1. amorphous InGaZnO4 (a-InGaZnO4), Zn atom (neighbours O at 1.92, 1.98 and 2.14 Å; H at 1.64 Å; nearest metal Zn at 2.72 Å; 1.64 Å from the defect) at an O vacancy holding one H (charge -1; as H on metal; the missing O was bonded to 2 In, 1 Ga and 1 Zn; nearest metals In at 1.6 Å, In at 2.0 Å, Zn at 2.2 Å, Ga at 3.3 Å and Ga at 3.4 Å): HSE06 on r2SCAN geometries (remark: such values missed their lab check; a learned potential made the glass; metals trap two of the electrons, and in HSE06 such forms are almost never as stable as charge +1; the sign means little, as η is near 1) quadrupole coupling C_Q of ⁶⁷Zn 23.4 MHz, field-gradient asymmetry η 0.95